{"compound": "InGaZnO₄ (amorphous)", "system": "Zn atom (bonded to 4 O; 3.05 Å from the defect) at an O vacancy holding one H (charge +1; as H on metal; the missing O was bonded to 3 In and 1 Zn; nearest metals In at 2.1 Å, In at 2.3 Å, In at 2.4 Å, Zn at 2.4 Å and Zn at 3.0 Å)", "method": "r²SCAN", "remark": "such values missed their lab check; a learned potential made the glass", "⁶⁷Zn C_Q [MHz]": -15.0, "asymmetry parameter η of the electric field gradient tensor": 0.68}